formula  method  photon energy of the ZPL [eV]
OV (q = 0) in 3C-SiC with strain components (+1.5%, +1.5%, −1%)  ΔSCF r2SCAN  1.016